| Crystal | Symmetry | Functional | Result |
|---|---|---|---|
| Al3NbTi2 | No. 65 | HSEsol+SOC | electronic DOS in a window of about ±0.2 eV centered on the Fermi energy 0.472 states/eV per atom |
| YGa6AlN8 | P-42m | PET-OMAD-S (machine-learned potential) | frequency of the lowest Γ-point optical mode (negative values denote imaginary frequencies) 112.4 cm⁻¹; average κL at 300 K 39.59 W/(m·K); phonon thermal conductivity κph in the plane normal to c at 300 K 44.75 W/(m·K); c-axis component of the lattice thermal conductivity tensor at 300 K 29.26 W/(m·K); average κL at 300 K (isotopically pure) 41.29 W/(m·K) |